{"compound": "Ba₄Au₃", "space_group": "R3̄m", "method": "PET-OMat-S (machine-learned potential)", "modulus of rigidity (Hill average) [GPa]": 8.26, "Hill Young's modulus EH [GPa]": 22.14, "c11 [GPa]": 34.56, "c12 [GPa]": 17.64, "c13 [GPa]": 18.62, "c33 [GPa]": 29.30}
{"compound": "molybdenum mononitride", "space_group": "P6₃/mmc", "system": "Rh_Mo defect (site 1 of 2), 1/16 substitution", "method": "PBEsol", "near-Fermi-level density of states (DOS, window half-width ≈ 0.4 eV) [states/eV per atom]": 0.429}
{"compound": "ScIrAu₂", "space_group": "P4/mmm", "system": "neutral V_Au defect, 32-atom supercell, referenced to the pure elements", "method": "PET-MAD-S 1.6 (machine-learned potential)", "defect formation energy [eV]": 1.49}
{"compound": "sodium trifluorocuprate", "space_group": "Pnma", "system": "(001)-oriented surface, thickness t = 10.7 Å", "method": "r2SCAN+D4", "CBM depth below vacuum [eV]": 5.46}